Simulation summary

compound; space group; theory; result
C3NI; P21/m; r2SCAN+rVV10; cell volume per atom 20.5 Å³ per atom
V₆Ta₂Hf; P3̄m1, No. 164; DFT-PBE; ΔH_f -0.05 eV per atom